MgMnSn (P4/nmm, tetragonal), As-for-Sn substitution, 1/8 substitution by r2SCAN => lattice constant a 4.274 Å, c 6.827 Å, ⟨d_NN⟩ (dopant site, 9-fold coordination) 2.850 Å, relative change in mean atomic volume -1.920 %